DFT results

formula & system & functional & remark & ¹⁷O quadrupole coupling constant (C_Q) [MHz] \\
\hline
indium gallium oxide (amorphous, 1 In per 1 Ga) & O atom (bonded to 2 In and 2 Ga; to 1 In and 2 Ga without the defect; 3.91 Å from the defect) at an O vacancy holding one H (charge -1; as H on metal; the missing O was bonded to 1 In and 2 Ga; nearest metals Ga at 2.0 Å, Ga at 2.2 Å, In at 2.3 Å, In at 2.8 Å and In at 3.5 Å) & LAK on r²SCAN geometries & such values missed their lab check; a learned potential made the glass; metals trap two of the electrons, and in HSE06 such forms are almost never as stable as charge +1; includes a lasting rearrangement of the glass & 2.98 \\